| formula | space group | case | functional | remark | result |
|---|---|---|---|---|---|
| NbW₃S₃Se₅ | Pm | neutral V_Se (site 4 of 5), 24-atom supercell, elemental reference states | rVV10 | - | formation energy E_f 2.56 eV |
| Ag₂PtF₆ | R-3 | - | DD-r²SCANH | - | calculated largest Eg near the Fermi energy 5.362 eV; calculated E_LUMO − E_HOMO 5.362 eV |
| GeSi₅ | P2/c | (010)-oriented surface, 10.9 Å slab, dangling bonds saturated with H | DFT (PBEsol) | - | calculated min. direct gap 1.090 eV |
| Ir2Ni5Ga | Fmmm | (110) surface, 8.3 Å film | DFT (r2SCAN) | - | work function 5.17 eV |
| BaSrCa₂Bi₂S | Fmm2 | - | DFT (r2SCAN) | - | hole effective mass mh* harmonically averaged over directions 0.479 m₀; mixing energy relative to Sr₂Ca₂Bi₂S and Ba₂Ca₂Bi₂S in the I4/mmm structure 2.101 meV/atom |
| Y₂Pd₂In | P4/mbm | Li_Pd, 1 out of 12 | HSE12 | - | density of states N(E) averaged over approximately EF ± 0.4 eV 0.391 states/eV per atom |
| ordered Hf₀.₈Zr₀.₂C | I4/mmm | - | hybrid DFT (HSE06) | - | density of states N(E) averaged over approximately EF ± 0.4 eV 0.093 states/eV per atom |
| Ti₈RuIr₁₅Al₈ | I-4m2 | - | DFT (r2SCAN) | - | density of states N(E) averaged over approximately EF ± 0.4 eV 0.244 states/eV per atom |
| ZrCuSi | Pnma | Mn_Cu, 1 out of 8 | DFT (r2SCAN) | - | lattice parameter a 6.527 Å; cell length b 3.892 Å; cell parameter along the c axis 7.276 Å; average distance from the impurity site to the 4 nearest atoms 2.394 Å; per-atom volume change ΔV/V0 -0.173 % |
| Hf₄MoPd₃ | P4/mmm | neutral Mo_Hf (8-fold site), 32 atoms per supercell | DFT (PBEsol) | - | density of states N(E) averaged over approximately EF ± 0.4 eV 0.861 states/eV per atom |
| Ge6SSe4Te | P3m1 | - | TASK | - | calculated largest Eg near the Fermi energy 0.537 eV; calculated E_LUMO − E_HOMO 0.537 eV |
| AgIn₃ | P-6m2 | - | PET-MAD-S 1.6 (machine-learned potential) | - | enthalpy of formation 0.04 eV per atom |
| ordered Mg₀.₈Zn₀.₂Y | P4/mmm | (110)-oriented surface, 10.3 Å thick layer | hybrid DFT (HSE06) | - | density of states N(E) averaged over approximately EF ± 0.2 eV 1.018 states/eV per atom |
| YGaF₆ | Fm-3m | (001)-oriented surface, 16.2 Å thick layer | r²SCAN+D3(BJ)-ATM | - | calculated min. direct gap 5.994 eV |
| Ir2AuSi2 | I4/mmm | Sb substituting for Si, 1 in 18 | DFT (PBEsol) | - | density of states N(E) averaged over approximately EF ± 0.4 eV 0.203 states/eV per atom |
| Zn2CdInGa2 | P4mm | - | DFT (PBEsol) | doubtful | mixing energy relative to ZnInGa and ZnCdGa in the P4/nmm structure 2.810 meV/atom |